Task: estimate the rev-vdW-DF2 result for the band of the O-H stretch of weakly hydrogen-bonded OH bonded to Si (the 2nd highest in wavenumber of 3 such; 2 modes per cell) at the reacting site after the step O-H* + HfCp2Cl2 → O-Hf(C5H5)2Cl* + HCl on SiO2(101) (α-cristobalite, 4.9 single silanols/nm²) (1.6 nm² cell) (remark: such values missed their lab check in r2SCAN+rVV10; the product may have lower forms).
Answer: ω_harm (intensity-weighted mean) 3588 cm⁻¹